DFT results

bare Mo(110) surface, surface Mo atom (bonded to 10 Mo, and to 2 O of the adsorbate; 0.2 Å above the adsorbate-free surface's top heavy atom) beside intact adsorbed Ru(acac)3, at a coverage of 0.65/nm²; r2SCAN on r2SCAN+rVV10 geometries (remark: partly dissociated, with a bond stretched by over 18%; at best metastable, as a reacted form is lower); Bader atomic charge q(Mo) in the electronic ground state 0.29 e; q_Bader(Mo) with the core hole (hole charge included) -0.12 e